Within HSE06, Fe substituting for Ge in orthorhombic CuGeO3 (space group Pmma) (1 in 6) (remark: not the ground state) is found to have a calculated energy of the lowest unoccupied state relative to the highest occupied state of 0.000 eV.
Within DD-RSH-CAM, neutral interstitial argon in monoclinic Ba2CuSi2O7 (24-atom supercell) is found to have a calculated energy of the lowest unoccupied state relative to the highest occupied state of 7.053 eV, a total spin moment per cell of 2 μ_B and a largest on-site spin moment of 0.891 μ_B.
Neutral interstitial copper in GaAlSb2 (space group R3m, #160) (32-atom supercell) was studied in PBEsol, where its calculated energy of the lowest unoccupied state relative to the highest occupied state equals 0.000 eV.
An antimony substitutional on vanadium in Y2VO5 (space group C2/c, #15) (site fraction 1/4) was studied in HSE06, where its calculated energy of the lowest unoccupied state relative to the highest occupied state equals 2.405 eV, its total spin moment per cell equals 2 μ_B and its largest on-site spin moment equals 0.781 μ_B.
Within SG4, a bismuth substitutional on lead in PbHg3Te4 (space group P-43m, #215) (site fraction 1/4) is found to have a calculated energy of the lowest unoccupied state relative to the highest occupied state of 0.000 eV.
Within HSE06, a vanadium substitutional on tin in Ba3HfSn2O9 (space group P-3m1, #164) (site fraction 1/6) is found to have a calculated energy of the lowest unoccupied state relative to the highest occupied state of 2.932 eV, a total spin moment per cell of 1 μ_B and a largest on-site spin moment of 0.980 μ_B.
A tellurium substitutional on antimony (site 3 of 4) in GaAl4AsSb4 (space group R3m, #160) (site fraction 1/28) was studied in r2SCAN, where its calculated energy of the lowest unoccupied state relative to the highest occupied state equals 0.000 eV.
A neutral In vacancy (site 5 of 6) in In2PSb (space group P3m1) (36-atom cell) was studied in AM05, where its calculated energy of the lowest unoccupied state relative to the highest occupied state equals 0.000 eV.
Within vdW-DF2, a zinc substitutional on cadmium (site 4 of 6) in Cd6HgSe7 (space group R3m, #160) (site fraction 1/18) is found to have a calculated energy of the lowest unoccupied state relative to the highest occupied state of 0.000 eV.
Within HSE06, an aluminum substitutional on vanadium in CaV2O5 (space group Pmmn, #59) (site fraction 1/8) is found to have a calculated energy of the lowest unoccupied state relative to the highest occupied state of 2.414 eV, a total spin moment per cell of 0.000 μ_B and a largest on-site spin moment of 0.774 μ_B.
Within evGW0@r2SCAN, a neutral vacant hydrogen site (site 3 of 3) in SrMg2H6 (space group P4/mmm, #123) (72-atom supercell) is found to have a calculated energy of the lowest unoccupied state relative to the highest occupied state of 2.505 eV.
N substituting for O (site 2 of 7) in BaCoP2O7 (space group P-1) (7.14% N) was studied in HSE06 (remark: doubtful: two programs disagree under PBEsol), where its calculated energy of the lowest unoccupied state relative to the highest occupied state equals 2.657 eV.